Task: estimate the transition-state theory on optB88-vdW//r2SCAN+rVV10 (no better than guessing on published processes) result for the initial uptake of tricarbonyl(trimethylenemethane)ruthenium after the inhibitor butanal (100 Pa; a full layer wherever it stays) on bare Ru(0001) surface versus a methylated amorphous SiO<sub>2</sub> surface used to model SiOCH, with 2.8 Si-CH<sub>3</sub> and 1.4 OH per nm² (precursor partial pressure 10 Pa) (remark: r2SCAN+rVV10 missed its lab check on sticking probabilities; first steps on ideal surfaces, not a film's selectivity; one patch of a glass that a learned potential made; the limits are for a further step that takes 1 s or no time; the slab may have a lower form; this approach missed its lab check on selectivity; uptake on Ru(0001) may be too high; uptake on SiOCH may be too low).
Answer: lower bound on log10 of the ratio of uptake rates, Ru(0001) to SiOCH, at 250 °C -1.1, lower bound on log10 of the ratio of uptake rates, Ru(0001) to SiOCH, at 350 °C -1.0, upper limit of the common logarithm of the uptake rate on Ru(0001) divided by that on SiOCH, 250 °C 0.5 and upper limit of the common logarithm of the uptake rate on Ru(0001) divided by that on SiOCH, 350 °C 2.5